Simulation summary

a-InGaZnO (In:Ga:Zn = 3:1:2), O atom (bonded to 2 In, 1 Ga and 1 Zn; 2.88 Å from the defect) at interstitial H (charge -1; as H on metal; nearest metals In at 1.8 Å, Zn at 1.8 Å, In at 2.8 Å, Zn at 2.8 Å and Zn at 3.0 Å); r2SCAN (remark: such values missed their lab check; a learned potential made the glass; usually not the lowest form at this charge; includes a lasting rearrangement of the glass); quadrupole coupling C_Q of ¹⁷O 3.46 MHz; field-gradient asymmetry η 0.60
amorphous InGaZnO4 (cooled at 270 K/ps), O atom (bonded to 3 In and 1 Ga; 3.40 Å from the defect) at an O vacancy holding one H (charge +1; as H on metal; the missing O was bonded to 1 In, 1 Ga and 2 Zn; nearest metals Zn at 1.6 Å, In at 2.2 Å, Zn at 2.6 Å, Ga at 3.1 Å and In at 3.4 Å); LAK on r2SCAN geometries (remark: such values missed their lab check; a learned potential made the glass; includes a lasting rearrangement of the glass); quadrupole coupling C_Q of ¹⁷O 2.49 MHz
amorphous In-Ga-Zn oxide (In:Ga:Zn = 1:3:2), O atom (bonded to 2 Ga and 1 Zn; 3.85 Å from the defect) at interstitial H (charge +1; as a hydroxyl; nearest metals Zn at 2.4 Å, Ga at 2.4 Å, In at 2.7 Å, Zn at 3.1 Å and In at 3.1 Å); LAK on r2SCAN geometries (remark: such values missed their lab check; a learned potential made the glass); quadrupole coupling C_Q of ¹⁷O 5.02 MHz
a-InGaZnO (In:Ga:Zn = 4:2:3), O atom (bonded to 2 In and 2 Zn; 2.62 Å from the defect) at an O vacancy holding one H (charge -1; as H on metal; the missing O was bonded to 3 In and 1 Zn; nearest metals In at 1.9 Å, In at 2.2 Å, In at 2.2 Å, In at 2.4 Å and Zn at 2.9 Å); r2SCAN (remark: such values missed their lab check; a learned potential made the glass; it may ionize in a larger cell; metals trap two of the electrons, and in HSE06 such forms are almost never as stable as charge +1); quadrupole coupling C_Q of ¹⁷O 2.94 MHz; field-gradient asymmetry η 0.80
indium gallium oxide (amorphous, 3 In per 1 Ga), O atom (bonded to 3 In; 2.78 Å from the defect) at an O vacancy holding two H (charge 0; as two H on metals; the missing O was bonded to 3 In; nearest metals In at 1.9 Å, In at 2.1 Å, In at 2.1 Å, In at 3.7 Å and In at 3.7 Å); LAK on r2SCAN geometries (remark: such values missed their lab check; a learned potential made the glass); quadrupole coupling C_Q of ¹⁷O 5.63 MHz
amorphous In-Ga-Zn oxide (In:Ga:Zn = 1:3:6), O atom (bonded to 1 Ga and 3 Zn; 3.24 Å from the defect) at interstitial H (charge -1; as a hydroxyl; nearest metals Zn at 2.4 Å, Zn at 2.5 Å, Zn at 2.6 Å, Ga at 2.6 Å and Zn at 3.0 Å); r2SCAN (remark: such values missed their lab check; a learned potential made the glass; metals trap two of the electrons, and in HSE06 such forms are almost never as stable as charge +1; includes a lasting rearrangement of the glass; the sign means little, as η is near 1); quadrupole coupling C_Q of ¹⁷O 2.11 MHz; field-gradient asymmetry η 0.95
a-InGaZnO (In:Ga:Zn = 2:2:1), O atom (bonded to 2 In, 1 Ga and 1 Zn; to 1 In, 1 Ga and 1 Zn without the defect; 3.74 Å from the defect) at interstitial H (charge +1; as a hydroxyl; nearest metals In at 2.3 Å, Ga at 2.6 Å, In at 2.6 Å, In at 2.7 Å and Ga at 2.9 Å); HSE06 on r2SCAN geometries (remark: such values missed their lab check; a learned potential made the glass); quadrupole coupling C_Q of ¹⁷O 2.95 MHz
indium zinc oxide (amorphous, 2 In per 1 Zn), O atom (bonded to 3 In and 1 Zn; 3.91 Å from the defect) at interstitial H (charge -1; as H on metal; nearest metals Zn at 1.7 Å, In at 1.8 Å, Zn at 3.0 Å, In at 3.2 Å and In at 3.3 Å); r2SCAN (remark: such values missed their lab check; a learned potential made the glass; usually not the lowest form at this charge; the sign means little, as η is near 1); quadrupole coupling C_Q of ¹⁷O 1.72 MHz; field-gradient asymmetry η 0.95
indium gallium oxide (amorphous, 1 In per 1 Ga), O atom (bonded to 2 In and 1 Ga at 1.84 to 2.23 Å), defect-free, quenched sample 2; LAK on r2SCAN geometries (remark: such values missed their lab check; a learned potential made the glass; the sign means little, as η is near 1); quadrupole coupling C_Q of ¹⁷O -3.92 MHz
amorphous form of In2O3, O atom (bonded to 4 In; 2.54 Å from the defect) at an O vacancy (charge 0; the missing O was bonded to 4 In; nearest metals In at 1.6 Å, In at 1.8 Å, In at 2.2 Å, In at 2.5 Å and In at 3.6 Å); HSE06 on r2SCAN geometries (remark: such values missed their lab check; a learned potential made the glass); quadrupole coupling C_Q of ¹⁷O 2.51 MHz
indium gallium oxide (amorphous, 2 In per 1 Ga), O atom (bonded to 3 In and 1 Ga; 3.03 Å from the defect) at interstitial H (charge +1; as a hydroxyl; nearest metals Ga at 2.5 Å, Ga at 2.6 Å, Ga at 2.6 Å, In at 2.8 Å and In at 2.9 Å); LAK on r2SCAN geometries (remark: such values missed their lab check; a learned potential made the glass); quadrupole coupling C_Q of ¹⁷O -2.75 MHz
a-InGaZnO (In:Ga:Zn = 4:1:1), O atom (bonded to 3 In and 1 Zn at 1.97 to 2.33 Å), defect-free, quenched sample 1; HSE06 on r2SCAN geometries (remark: such values missed their lab check; a learned potential made the glass); quadrupole coupling C_Q of ¹⁷O -3.62 MHz